1. tetragonal Pb2InBr5 in I4/mcm: hybrid DFT (HSE06) computed least direct gap 3.32 eV
2. monoclinic Rb2Zn3O4 in C2/c: hybrid DFT (HSE06) computed least direct gap 3.20 eV
3. TlAl3P2S2 in Amm2: hybrid DFT (HSE06) computed least direct gap 2.27 eV
4. Ac2ThO5 in R-3m: DFT (r2SCAN) computed least direct gap 4.65 eV
5. monoclinic MoO2Cl2 in P21: hybrid DFT (HSE06) computed least direct gap 3.06 eV
6. Cs3Sc2I2Cl7 in C2/c: hybrid DFT (HSE06) computed least direct gap 4.50 eV
7. Tl2Zn2O3 in R32: hybrid DFT (HSE06) computed least direct gap 2.47 eV
8. orthorhombic InAsO4 in Cmcm: hybrid DFT (HSE06) computed least direct gap 3.72 eV
9. Ba2PbHfO6 in Fm-3m: hybrid DFT (HSE06) computed least direct gap 3.88 eV
10. half-Heusler YNiBi in F-43m: hybrid DFT (HSE06) computed least direct gap 1.24 eV
11. rhombohedral ordered Rb0.5Li0.5InO2 in R3m: DFT (r2SCAN) computed least direct gap 2.15 eV
12. SrBiTaO6 in P312: DFT (PBE) computed least direct gap 1.63 eV